crystal  case  theory  length of the reacting Rh–N bond in the first reactant [Å]  Mayer bond order (MBO) of the reactive Rh–N bond in the first reactant  Rh partial charge in the first reactant (Hirshfeld scheme) [e]  Zn–C bond length (reacting bond, second reactant) [Å]  Zn-C Mayer BO (reacting bond, reactant 2)  Hirshfeld atomic charge q(Zn) in the second reactant [e]
the gas-phase ligand exchange Rh(Me-amd)(CO)2 + Zn(C2H5)2 → Rh(C2H5)(CO)2 + Zn(Me-amd)(C2H5)  Me-amd: N,N'-dimethylacetamidinate  ωB97X-D3(BJ)  2.07  0.93  0.22  1.96  0.97  0.48